Simulation summary

RbBaTaNb4O9 (P4mm), (001) surface, slab: large / r2SCAN / hydrogen adsorption energy calculated with the r²SCAN functional: -0.24 eV / sulfur adsorption energy calculated with the r²SCAN functional: -1.31 eV / r2SCAN adsorption energy of H relative to that of S: 1.07 eV
GaRhTi₆ (#53) / r2SCAN / calculated energy gap: 0.00 eV